Computed values

[PBEsol] In2BPAs2 [Imm2], neutral As-on-P antisite, 30-atom cell: average DOS within approximately ±0.4 eV of the Fermi level = 0.122 states/eV per atom
[r2SCAN] Pa3P4 [I-43d]: average DOS within approximately ±0.4 eV of the Fermi level = 1.329 states/eV per atom
[r2SCAN+SOC] Zr3PtCu2Al3 [P31m], neutral Cu vacancy, 27-atom cell: average DOS within approximately ±0.4 eV of the Fermi level = 0.564 states/eV per atom
[r2SCAN+SOC] Ta₃Nb₂W₅ [#10], neutral Nb-on-W antisite (next to 2 Nb, 2 Ta and 4 W), 40-atom cell: average DOS within approximately ±0.4 eV of the Fermi level = 0.794 states/eV per atom
[HISS] PtTiNb2S8 [P3m1], neutral Pt-on-S antisite (site 5 of 8), 36-atom cell: average DOS within approximately ±0.4 eV of the Fermi level = 0.320 states/eV per atom
[HSE06] BaNbNiAs₂ [#119]: average DOS within approximately ±0.4 eV of the Fermi level = 0.513 states/eV per atom
[r2SCAN] Ca₃PdZn₈ [#12], Cd on the Ca site (16-fold site), 1 in 9: average DOS within approximately ±0.4 eV of the Fermi level = 0.365 states/eV per atom
[r2SCAN] ZrNbFeCo3 [R3m]: average DOS within approximately ±0.4 eV of the Fermi level = 1.135 states/eV per atom, electron spin polarization in an energy window around E_F = -10.57 %
[PBEsol] Rh₅Co₈Ni₃ [#156], Fe on the Co site (site 4 of 8), 4.17% Fe: average DOS within approximately ±0.4 eV of the Fermi level = 1.182 states/eV per atom, electron spin polarization in an energy window around E_F = -25.85 %, total magnetization of the cell = 51.65 Bohr magnetons, largest local magnetic moment (spin contribution) = 2.747 Bohr magnetons
[GAM] TaW3MoN5 [P3m1], Cl substituting for N (site 1 of 5), 1 in 20: average DOS within approximately ±0.4 eV of the Fermi level = 0.469 states/eV per atom
[PBEsol] SrCuIn3 [I4mm], Fe substituting for Cu, 1 in 5: average DOS within approximately ±0.4 eV of the Fermi level = 0.490 states/eV per atom, electron spin polarization in an energy window around E_F = -20.30 %, largest local magnetic moment (spin contribution) = 2.309 Bohr magnetons
[GFN1-xTB (tight binding)] Si₁₁C [#156], B on the C site, 1 in 4: average DOS within approximately ±0.4 eV of the Fermi level = 0.131 states/eV per atom
[PBEsol] InYGa [#189]: average DOS within approximately ±0.4 eV of the Fermi level = 0.559 states/eV per atom
[MS1] FePt4Pd4 [I4/mmm]: average DOS within approximately ±0.4 eV of the Fermi level = 0.981 states/eV per atom, electron spin polarization in an energy window around E_F = -7.19 %, largest local magnetic moment (spin contribution) = 3.478 Bohr magnetons
[TM] TiVMoCo [F-43m], neutral Co-on-Mo antisite, 32-atom cell: average DOS within approximately ±0.4 eV of the Fermi level = 0.754 states/eV per atom, electron spin polarization in an energy window around E_F = 30.65 %, total magnetization of the cell = 3.793 Bohr magnetons, largest local magnetic moment (spin contribution) = 1.320 Bohr magnetons
[r2SCAN] Cs₂VCl₄Br₂ [#139], Sr on the Cs site, 1 in 8: average DOS within approximately ±0.4 eV of the Fermi level = 0.218 states/eV per atom, electron spin polarization in an energy window around E_F = 99.82 %, total magnetization of the cell = 5 Bohr magnetons, largest local magnetic moment (spin contribution) = 1.436 Bohr magnetons